Computed values

* fully NH-covered TiN(111), with NH on the N sites that continue the bulk lattice, Ti atom (in Cl3Ti; bonded to 3 Cl, and to 3 N of the surface) of the adsorbed product of the step N-H* + TiCl4 → N-TiCl3* + HCl, coverage 1.08 per nm²: r2SCAN on r2SCAN+rVV10 geometries (remark: an idealized termination; the product may have lower forms) Bader atomic charge q(Ti) in the electronic ground state 2.04 e, atoms-in-molecules (AIM) charge on Ti with the core vacancy present and its charge counted 1.69 e, adsorbate's uptake of Bader electrons in response to core ionisation (overstates the charge transfer) 1.23